{"formula": "In3N2PY6", "sg": "C2/m, #12", "xc": "GGA-PBEsol", "volume [A^3/atom]": 22}
{"formula": "AlAs5Ga2Sc2", "sg": "I-4m2, #119", "xc": "r²SCAN", "volume [A^3/atom]": 25}
{"formula": "Nb2Zr", "sg": "Cmcm, #63", "xc": "HISS", "volume [A^3/atom]": 20}
{"formula": "Al5CuY", "sg": "P4/mmm, #123", "xc": "r²SCAN", "volume [A^3/atom]": 18}